V2HfTa2C5 (#71), -1.6% biaxial strain in the (010) plane by PBE (remark: doubtful: the k-mesh, or the interpolation on it, may be too coarse) => density of states within about 0.2 eV of the Fermi energy 0.373 states/eV per atom